a free-standing (100) film of 2 cation layers cut from polar orthorhombic (Pca21) HfO2, polar axis c, with 2 H2O taken up on each face per 25 Å² cell
functional: one-shot HSE06 on r2SCAN+rVV10 orbitals and geometries
remark: the same calculation in r2SCAN+rVV10 missed its lab check; rough, as the bare film leaves this phase
energy of adsorption on the initially bare film, per H2O (negative when energetically favoured): -1.007 eV

slab model of the tetragonal Hf0.5Zr0.5O2 (100) surface (P42/nmc, free-standing, 8 cation layers), 3.6 × 3.6 × 5.2 Å cell setting, Hf/Zr ordered in alternate layers, 1 O removed per 37 Å² of each surface and 2 F added per atom removed
functional: HSE06 on r2SCAN+rVV10 geometries
remark: not checked against measurements; it may have no barrier to the lower form; rough, as the bare film leaves this phase; only metastable
energy of the exchange reaction between the bare film and HF, evolving H2O, per O replaced by 2 F (negative if exothermic): -2.220 eV

free-standing (011) slab of polar orthorhombic (Pca21) ZrO2 with 8 cation layers, c as the polar axis, 3 surface oxygen exchanged one-for-one for NH on each side per 38 Å² cell
functional: one-shot HSE06 on r2SCAN+rVV10 orbitals and geometries
remark: not checked against measurements; includes the effect of the field from its faces' net charge; it may have no barrier to the lower form; rough, as the bare film leaves this phase; only metastable
energy of reaction of the bare film with NH3 to release H2O, per O replaced by NH (exothermic if negative): 1.261 eV